formula  space group  system  theory  E_strained − E_unstrained [meV atom⁻¹]  half-trace of the in-plane stress tensor (compression negative) [GPa]
In5P2As3  I-4m2, tetragonal  +0.8% biaxial strain in the (110) plane  PET-OMat-S (machine-learned potential)  0.800  0.576
ZrPdSi  Pnma, orthorhombic  +3% biaxial strain in the (001) plane  r2SCAN meta-GGA  27.07  8.348